Task: estimate the r2SCAN result for TaS in I4₁md.
Answer: density ρ 11.54 g/cc, average nearest-neighbor distance 2.500 angstrom, unit cell dimension a 3.311 angstrom, c 11.19 angstrom and avg. NN distance at the Ta site (6 neighbors) 2.511 angstrom
Experimentally, TaS (phase not stated) has a density of 9.2 g/cm³.

Task: estimate the PBEsol result for LaMo₂Si₂C in P4/mmm.
Answer: elastic stiffness c33 300.3 GPa, elastic stiffness c44 96.67 GPa, intraband plasma frequency ω_p (isotropic average) 3.668 eV, bare in-plane plasma frequency ω_p,ab 3.818 eV, unscreened plasma frequency along c 3.347 eV and direction-averaged ρλ 15.87 10⁻¹⁶ Ω m²

Task: estimate the PBEsol+D3(BJ)+U result for Zn4SeTe3 in R3m.
Answer: atomic volume 25.0 Å³ per atom

Q: What does WC give for Ca₃VO₄ in P2/c (remark: doubtful: it includes the strain energy of another functional's geometry)?
A: The formation energy per atom is -2.83 eV atom⁻¹.

Q: What does SevenNet-0 (machine-learned potential) give for Hf2Zr3N4 in P-3m1?
A: The softest optical mode frequency at q = 0 (negative if unstable) is 51.14 cm⁻¹.

Q: What does r2SCAN give for Li₃NbS₃Te in R3m (ε_biax = +1% in the (0001) plane)?
A: The softest optical mode frequency at q = 0 (negative if unstable) is 60.05 cm⁻¹, the ε_∞ (isotropic average) is 3.347, the isotropically averaged refractive index n(λ → ∞) is 1.829 and the Δn (n_e − n_o) is 0.097.

Task: estimate the PET-MAD-S 1.6 (machine-learned potential) result for In2ZrF6 in C2/m (-1% uniaxial strain along [100]).
Answer: strain energy per atom 0.234 meV/atom and σ (uniaxial, tension positive) -0.369 GPa

Task: estimate the LDA result for KO in P6₃/mmc.
Answer: softest optical mode frequency at q = 0 (negative if unstable) 78.23 cm⁻¹, ε_∞ (isotropic average) 2.772, isotropically averaged refractive index n(λ → ∞) 1.665 and Δn (n_e − n_o) 0.059

Task: estimate the MACE-MPA-0+D3(BJ) (machine-learned potential) result for Mg₂Ge₂PBi₂As in C2 (remark: doubtful: it relaxed to a cell whose proportions differ from the given one's by over 8%).
Answer: atomic volume 27.2 Å³ per atom

Task: estimate the r²SCAN+D4 result for Li6PO5F in F-43m.
Answer: average electron effective mass 0.65 mₑ

Q: What does PET-OMat-S (machine-learned potential) give for Hf2Ge in I4/mcm?
A: The atomic volume is 19.4 Å³ per atom.

Task: estimate the HSE06 result for PdNiB₂ in Pmn2₁.
Answer: electronic density of states near the Fermi level (within about 0.2 eV) 0.267 states/eV per atom